Simulation summary

Compound & Case & Functional & Remark & Result \\
\hline
thermal ALD of Rh on Rh(111) from Rh(C2H4)2(acac), then HCOOH & doses: 10 Pa for 2 s then 100 Pa for 10 s, with 5 s purges, acac: acetylacetonate & a mean-field microkinetic model on optB88-vdW//rev-vdW-DF2 (worse than guessing on published processes) & this model missed its lab check; the model has no sink for the precursor's carbon, so any that stays limits growth; self-limited growth, with solid C favoured & net growth per cycle (GPC) of Rh at 300 °C 1.8 atoms/nm² \\
thermal ALD of RhSi on Si-terminated MnP-type RhSi(011) (axes b < a < c) from Rh(acac)(CO)2, then SiH3N(CH3)2 & doses: 10 Pa for 2 s then 100 Pa for 10 s, with 5 s purges, acac: acetylacetonate & a mean-field microkinetic model on RPBE//rev-vdW-DF2 (worse than guessing on published processes) & this model missed its lab check; growth from the precursor alone may be false; the precursor already loosens a ligand as it lands; the model has no sink for the precursor's carbon, so any that stays limits growth; saturation is unsure, as dense layers rebuild the surface; no growth of RhSi, with solid SiO2 favoured; that may be false, as this functional puts deposition too far uphill; not yet steady & net growth per cycle (GPC) of Rh at 100 °C 0.011 atoms/nm²; net growth per cycle (GPC) of Si at 100 °C 0.015 atoms/nm² \\